First-principles data

crystal  space group  case  theory  computed band gap [eV]  expt.
Lu2Ti2O5Se2  I4/mmm, no. 139  -  DFT-HSE06  1.27  -
Na2Cd4S5  P3m1, no. 156  -  DD-r2SCANH with spin-orbit coupling  2.65  -
Rb2LiYSb2  P-4m2, no. 115  -  DFT-HSE06  1.98  -
YBeGa  P-6m2, no. 187  without spin polarization  DFT-r2SCAN  0.00  -
Ba3SbI3  Pmmm, no. 47  -  r2SCAN+rVV10  1.28  -
TlMgPS4  C2/m, no. 12  -  r2SCAN+rVV10  1.38  -
KCu4Te4  Pmma  -  DFT-r2SCAN  0.00  -
YF3  P31c, no. 159  -  DD-r2SCANH with spin-orbit coupling  13.00  -
LaNi2Zn2  I4/mmm, no. 139  -  DFT-r2SCAN  0.00  -
HfCo5  P63mc, no. 186  -  DFT-r2SCAN  0.00  -
Ag2GeBr6  R-3, no. 148  -  DFT-HSE06  1.65  -
CaBi2I4  P21/m, no. 11  -  DFT-HSE06  1.44  -
LaF4  P-6, no. 174  -  DFT-HSE06  5.41  -
Bi2CoFeO6  Pmn21  -  r2SCAN+U  2.08  -
Sr4AgPSe2  Cmmm  -  DFT-HSE06  1.52  -
HgO2  C2/m, no. 12  -  DFT-HSE06  1.87  -
LiCoGaH5  P21/m  -  DFT-r2SCAN  0.00  -
TlAuF4  P4/m  -  DFT-r2SCAN  1.52  -
Ru7B6P  P-6, no. 174  -  DFT-r2SCAN  0.00  -
RbCuHfTe3  P21/m, no. 11  -  DFT-HSE06  0.61  -
VO2  P21/c, no. 14  -  r2SCANh  1.42  band gap = 0.7 eV (monoclinic M1, approximate, insulating phase below 68 C)
Pb2Bi4Sb2Te11  R-3m  -  HSE06 with spin-orbit coupling  0.14  -
Co2RhSn3  Cmmm, no. 65  -  DFT-r2SCAN  0.00  -
Ba2PbWO6  I4/m, no. 87  -  DFT-HSE06  3.08  -
Cs2NiSe4  C2/m, no. 12  -  DFT-HSE06  1.73  -
SrSeO4  P21/c, no. 14  -  DFT-r2SCAN  4.67  -
Cs2PdBr5  P4/mmm, no. 123  -  HSEsol  0.98  -
NaAgP2S6  C2  -  DFT-HSE06  2.55  -
LuRhO3 perovskite  -  -  DFT-HSE06  2.80  band gap = 2.2 eV (perovskite, approximate)
Li2Mn3F12  R-3  -  r2SCAN+U  1.32  -
N2S5F2  P1, no. 1  -  r2SCAN+rVV10  1.72  -
NaCoO2  Pna21, no. 33  -  DFT-r2SCAN  0.46  -